Formula & System & Functional & Remark & 0 K thermochemical threshold energy [eV] \\
\hline
gas-phase dissociative ionization e⁻ + SbH2(NEt2) → SbH2 + NEt2⁺ (rearranged) + 2 e⁻ & - & ωB97M-V//ωB97X-D3(BJ) & not checked against measurements & 7.05 \\
gas-phase dissociative ionization e⁻ + TiCp(NMe2) → TiCp + NMe2⁺ (rearranged) + 2 e⁻ & - & r2SCAN-D4//ωB97X-D3(BJ) & not checked against measurements; a ground state's spin is unsure & 9.59 \\
gas-phase dissociative electron attachment e⁻ + PhNMe2 → C8H10N (SMILES [CH2]N(C)c1ccccc1) + H⁻ & parent molecule: N,N-dimethylaniline & CCSD(T)//ωB97X-D3(BJ) & not checked against measurements & 3.11 \\
gas-phase dissociative ionization e⁻ + YCl2(OtBu) → YCl(OtBu)⁺ + Cl + 2 e⁻ & - & CCSD(T)//ωB97X-D3(BJ) & not checked against measurements & 11.20 \\
gas-phase reaction LaCl3(tetrahydrofuran) + e⁻ → LaCl3⁻ + tetrahydrofuran⁺ + e⁻ & thf: tetrahydrofuran & ωB97M-V//ωB97X-D3(BJ) & not checked against measurements & 9.24 \\
gas-phase dissociative electron attachment e⁻ + P(iPr)3 → P(iPr)2 + iPr⁻ & - & B2GP-PLYP-D3(BJ)//ωB97X-D3(BJ) & not checked against measurements & 3.04 \\
gas-phase dissociative electron attachment e⁻ + Mo(MeCp)(NO) → Mo(NO) + MeCp⁻ & - & CCSD(T)//ωB97X-D3(BJ) & not checked against measurements; some of this molecule's thresholds have a large triples correction; a ground state's spin is unsure; spin-contaminated & 2.15 \\
gas-phase ion-pair formation e⁻ + Mn(OH)(hfac) → Mn(OH)⁺ + hfac⁻ + e⁻ & hfac: hexafluoroacetylacetonato & PBE0-D3(BJ)//ωB97X-D3(BJ) & not checked against measurements & 8.10 \\